Simulation summary

According to r²SCAN+U, Ni4Fe2O11 (nickel iron oxide) in No. 160 has a bulk modulus of 154 GPa. At the HSE06 level, Mn3Te2Cl4 in No. 14 shows a calculated band gap of 1.1 eV. At the HSE06 level, Al6MoO12 (aluminum molybdenum oxide) in No. 148 shows a formation energy of -2.8 eV per atom. At the r²SCAN+rVV10 level, ZnB4Sb3 in No. 1 shows a volume of 18 Å³ per atom. According to r2SCAN, LiBe4In4Al5Si6N20 in Pc (gap: HSE06, wavelength: 589, thickness: 500) has a calculated Kane energy of the transition across the least direct gap of 0.18 eV. At the r2SCAN level, Na2GeIrO6 in No. 14 shows a shear modulus of 99 GPa and a Young's modulus of 248 GPa. At the r²SCAN+U level, NaYCoWO6 in No. 4 shows a bulk modulus of 145 GPa. At the r2SCAN level, Y6MnTe2 (yttrium manganese telluride) in No. 189 shows a volume of 28 Å³ per atom. At the r2SCAN level, Nb3N4 (niobium nitride) in No. 12 (no spin) shows a formation energy of -1.2 eV per atom. At the r2SCAN level, W3C2 (tungsten carbide) in No. 194 shows a formation energy of 0.0 eV per atom. According to r2SCAN, KGd2Cl4 (potassium gadolinium chloride) in No. 12 has a shear modulus of 18 GPa and a Young's modulus of 45 GPa. According to r²SCAN+rVV10, Ag7BiGe3O12 in No. 149 has a formation energy of -0.9 eV per atom.